Calculated properties

β-silicon nitride [P6$_3$/m, No. 176], Si-site Ce (CeSi)
functional: r²SCAN with HSE06 band edges
remark: less sure for a partly filled d or f shell; the host's gap may be too narrow; not checked against measurements
transition level above valence band (-1/-2): 5.08 eV
transition level below conduction band (-1/-2): 0.69 eV

amorphous SiO$_2$ with a surface F coverage of 4.1 nm⁻², etch step (*O)3SiF + HCl(g) → (*O)2SiClF + *OH (HCl breaking the Si-O back bond), Si site with initial bond lengths Si-F 1.56 Å and Si-O 1.61, 1.62, 1.64 Å, breaking the 1.64 Å bond, 1.45 nm² cell
functional: r²SCAN+rVV10
remark: one patch of a glass that a learned potential made; one site of one small amorphous model; the surface is metastable, as it has a lower form; so low a frequency is only rough
lower bound on the transition state's imaginary frequency: 183 cm-1

Si vacancy defect near the (111) Si/SiO$_2$ interface, site with 4 bonded Si neighbours, 7.8 Å into Si from interface 2
functional: HSE06 hybrid DFT
remark: one site in one model; one charge is only metastable; a nearby site is lower; a lower state of another sort isn't counted; this method missed its lab check
vertical level above valence band of Si (charge +1 to 0): 0.29 eV
relaxation energy after the vertical transition (charge +1 to 0): 0.32 eV
mass-weighted displacement ΔQ between the charge states (+1/0): 9.8 amu^½ Å

bare CoSi2(111), ending in a Si-Co-Si trilayer, ordered monolayer of the carboxylic acid C19H38O2 (R-COOH → RCOO* + ½ H2, R = octadecyl), 3.28 molecules per square nanometre, with 2 in the computational cell
functional: BEEF-vdW on rev-vdW-DF2 geometries
remark: this kind of calculation missed its lab check; such changes were mostly too negative
change in work function on coating: -2.20 eV

first intermediate in the aqueous cleavage of the Si-O bond of Si(CH3)2F-OSiH3 (a cluster model of a low-k organosilicate) by water, 3 further explicit waters, in pure water, associative path; at this point: adduct
functional: B3LYP-D4/C-PCM
Si-O distance (bond to the leaving group): 1.792 Å

amorphous In-Ga oxide (In:Ga = 2:1), O atom (bonded to 4 In; 2.93 Å from the defect) at interstitial H (charge -1; as H on metal; nearest metals In at 1.7 Å, In at 2.7 Å, In at 2.9 Å, In at 3.3 Å and In at 3.4 Å)
functional: LAK on r²SCAN geometries
remark: such values missed their lab check; a learned potential made the glass; usually not the lowest form at this charge; includes a lasting rearrangement of the glass
quadrupole coupling C_Q of ¹⁷O: -3.26 MHz

ferroelectric LiTaO3 [R3c], Rh on Li's site
functional: HSE06 hybrid DFT
distance from the Rh atom to its nearest neighbour, O (charge -2): 2.02 Å
displacement of the Rh atom from the lattice site (charge -2): 0.94 Å

Ga$_2$O$_3$ in the amorphous phase, O atom (bonded to 3 Ga; 3.88 Å from the defect) at an O vacancy (charge 0; the missing O was bonded to 4 Ga; nearest metals Ga at 1.2 Å, Ga at 1.7 Å, Ga at 2.2 Å, Ga at 2.5 Å and Ga at 3.5 Å)
functional: LAK on r²SCAN geometries
remark: such values missed their lab check; a learned potential made the glass
quadrupole coupling C_Q of ¹⁷O: 3.96 MHz

Si$_2$CN$_4$ (silicon carbodiimide nitride) [Aea2, No. 41], Si-site Sn (SnSi)
functional: G0W0 from r²SCAN + r²SCAN relaxation energies
remark: may be too deep; the host's gap may be too narrow; not converged with the cell's size; not checked against measurements
transition level above valence band (0/-2): 4.21 eV

gaseous SnO, name: tin monoxide
functional: G0W0@ωB97X-D3(BJ)//ωB97X-D3(BJ)
binding energy of occupied level 1 (counted from the highest, with levels of like energy grouped): 10.0 eV

O vacancy with added H and OH near the interface of nitrided SiO2 on the polar faces of 4H-SiC, 0.9 Å into the amorphous SiO$_2$ from interface 1, the Si face, (0001), of 4H-SiC against nitrided SiO$_2$
functional: HISS
remark: one site in one model; a metastable level in HSE06; a lower structure may be missing; its rebonding leaves an atom further out short of a bond; the defect moves or rebonds away from this site; the same calculation in HSE06 missed its lab check
transition level above valence band of 4H-SiC (+2/+1): 2.79 eV

zinc-blende GaAs [F-43m], As on Ga's site next to B on Ga's site, charge +1, spin 1/2, about Cs symmetry, nucleus: As with 1 B at 2.13 Å, 2 Ga at 2.51 Å and 1 As at 2.65 Å, with the most spin
functional: HSE06 hybrid DFT
remark: the isotropic part lacks core polarization; in a test radical the isotropic part was over 25% off the all-electron value
principal ⁷⁵As hyperfine value (smallest in size): 213 MHz
principal ⁷⁵As hyperfine value (middle in size): 220 MHz
principal ⁷⁵As hyperfine value (largest in size): 500 MHz

silicon (001) (clean, 2x1 reconstruction), band of the Ge-H stretch of GeH2 bonded to Ge (mixed with the antisymmetric Ge-H stretch of GeH2 bonded to two Ge; the higher in wavenumber of 2 such; one mode per cell) at the reacting site after the step Ge2H6(g) → Ge2H5* + H* (at the two atoms of one dimer (bare Si and bare Ge)), 2.4 nm² supercell
functional: DFT (PBEsol)
remark: the product may have lower forms
mean length of the stretching bonds: 1.541 Å

ordered In$_{0.25}$Al$_{0.75}$P [P$\bar{4}$3m, No. 215], Al-site Fe (FeAl), ordered phase of the alloy
functional: HSE06 hybrid DFT
remark: less sure for a partly filled d or f shell; the host's gap may be too narrow; this method missed its lab check
transition level above valence band (0/-1): 0.95 eV
transition level below conduction band (0/-1): 1.45 eV

hexagonal La$_2$O$_3$(0001) hydroxylated to 10.0 OH groups per nm², band of the O-H stretch of weakly hydrogen-bonded OH bonded to three La (the higher in wavenumber of 2 such; 2 modes per cell) at the reacting site after the step O-H* + HfCl4 → O-HfCl3* + HCl, 1.2 nm² supercell
functional: r²SCAN+rVV10
remark: such values missed their lab check in r2SCAN+rVV10; one of several forms of this termination; the product may have lower forms; rough for a hydrogen-bonded group
anharmonic wavenumber (Morse estimate): 3574 cm-1

Al replacing In near the interface of an amorphous Al$_2$O$_3$ layer on amorphous In$_3$GaZn$_2$O$_8$, 6.6 Å into the amorphous In3GaZn2O8 from interface 1, at a site bonded to 6 O, Fermi level at the VBM of amorphous In3GaZn2O8, against fcc Al and tetragonal In
functional: HISS
remark: one site in one model; a hybrid's energy for a metal is a doubtful reference; not checked against measurements
formation energy (charge 0): -3.32 eV

amorphous Ga-Zn oxide (Ga:Zn = 5:1), O atom (bonded to 2 Ga and 2 Zn; 3.95 Å from the defect) at interstitial H (charge -1; as a hydroxyl; nearest metals Ga at 2.3 Å, Zn at 2.4 Å, Ga at 2.6 Å, Ga at 3.1 Å and Zn at 3.2 Å)
functional: LAK on r²SCAN geometries
remark: such values missed their lab check; a learned potential made the glass; metals trap two of the electrons
quadrupole coupling C_Q of ¹⁷O: -3.22 MHz

In-Ga-Zn oxide (amorphous, 2:3:1 metal atomic ratio), Ga atom (bonded to 4 O; 2.44 Å from the defect) at interstitial H (charge +1; as a hydroxyl; nearest metals Ga at 2.4 Å, Ga at 2.5 Å, Ga at 2.6 Å, In at 2.8 Å and Zn at 2.8 Å)
functional: HSE06 on r²SCAN geometries
remark: such values missed their lab check; a learned potential made the glass
quadrupole coupling C_Q of ⁷¹Ga: 22.6 MHz

amorphous InGaZnO$_4$ surface with an OH density of 6.9 nm⁻², reaction O-MoF5* + H2O → O-MoF4(OH)* + HF (co-reactant's ligand exchange; following O-H* + MoF6 → O-MoF5* + HF; the grafted Mo is bonded to one O and one OH of the surface), surface cell area 1.16 nm²
functional: HSE06-D3(BJ)//r²SCAN+rVV10
remark: not checked against measurements; one patch of a glass that a learned potential made
adsorption energy before reaction (negative if bound): -0.86 eV
reaction energy (from the separated reactants to the separated products): -0.06 eV
reaction energy (from the separated reactants to the separated products, at the best site found): -0.10 eV
reaction energy (from the separated reactants to the adsorbed products, before desorption): -0.82 eV
desorption energy of the gaseous product: 0.76 eV

Ni$_3$Si (trinickel silicide) [Pm$\bar{3}$m, No. 221], vacancy-assisted vanadium migration, substitutional on the Ni site, paired with V_Ni
functional: PBEsol on r²SCAN geometries
remark: not checked against measurements
solute-vacancy binding energy (positive if they attract): 0.05 eV

In-Ga-Zn oxide (amorphous, 3:2:1 metal atomic ratio), O atom (neighbours Ga at 1.85 Å (which has 5 O), In at 2.09 Å (5 O), In at 2.12 Å (4 O); 2.53 Å from the defect) at an O vacancy holding one H (charge +1; as H on metal; the missing O was bonded to 2 In, 1 Ga and 1 Zn; nearest metals In at 2.0 Å, In at 2.1 Å, Ga at 2.7 Å, Zn at 2.9 Å and Zn at 3.0 Å)
functional: HSE06 ΔSCF on r²SCAN geometries
remark: not checked against measurements; a learned potential made the glass; without the cell's charged background, about 0.2 eV higher per unit of positive charge
core-level O 1s binding-energy shift (relative to its element's mean in the defect-free film): -0.23 eV

unfunctionalized ZrN(100), ordered monolayer of the thiol C18H38S (R-SH → RS* + ½ H2, R = octadecyl), 3.18 molecules per square nanometre, with 1 in the computational cell
functional: rev-vdW-DF2
remark: this kind of calculation missed its lab check
monolayer thickness (from the uncoated surface's top atom to the molecules', not counting H): 14.7 Å

cubic Sc2O3 [Ia-3], Br on O's site
functional: G0W0 from r²SCAN + r²SCAN relaxation energies
remark: the host's gap may be too narrow; not converged with the cell's size; not checked against measurements
transition level above valence band (+2/+1): 0.37 eV

bare TiN(100), ordered monolayer of the sulfonic acid C10H5F17O3S (R-SO3H → RSO3* + ½ H2, R = 1H,1H,2H,2H-perfluorodecyl)
functional: rev-vdW-DF2
remark: not checked against measurements; a small difference, which magnifies errors
reaction energy per added molecule (on going from 2.80 to 3.20 per nm², negative if favourable): -3.0 eV
reaction energy per added molecule (on going from 3.20 to 3.74 per nm², negative if favourable): -3.6 eV